Calculated properties

[r2SCAN-D4/SMD//B3LYP-D4] breaking of the silicon–silicon bond in SiF3-SiF3 (a molecular model of silicon) by the OH⁻ ion in water, 3 further explicit waters, etchant at 1 mol/L, associative path (remark: this method missed its lab check): reactant-complex free energy at 25 °C, referenced to the free reactants = 33.4 kJ mol⁻¹, first transition-state free energy with respect to infinitely separated reactants (silicon–oxygen bond formation and hydrogen transfer, 25 °C) = 36.6 kJ mol⁻¹, Gibbs free energy of the first intermediate (adduct) relative to the separated reactants at 25 °C = -110.6 kJ mol⁻¹, G_rel of the second TS (Si–Si bond rupture, 25 °C, zero at the isolated reactants) = -61.6 kJ mol⁻¹, relative free energy of the bond-cleaved second intermediate bearing a new group on its center (25 °C, sum of isolated reactants set to zero) = -76.7 kJ mol⁻¹, relative Gibbs energy of IM3 at 25 °C (bond broken, new group bound to the center, separated reactants = 0) = -75.1 kJ mol⁻¹
[r2SCAN with HSE06 band edges + a polaron self-interaction correction] cubic La2O3 (Ia-3), In on La's site, on the 8a site with 6 O neighbours at a mean 2.45 Å (remark: a charge may not be stable): zero-phonon transition energy for electron capture by the q = +1 defect = 4.18 eV, relaxation energy for electron capture in charge state +1 = 1.17 eV, mean phonon energy ħω for electron capture at q = +1 = 46 meV, lower bound on the electron–phonon coupling strength (Huang–Rhys S) for electron capture at defect charge +1 = 25.3, classical activation energy for non-radiative electron capture by a centre of charge +1 = 1.93 eV, PL FWHM (300 K, electron capture, initial charge +1) = 0.65 eV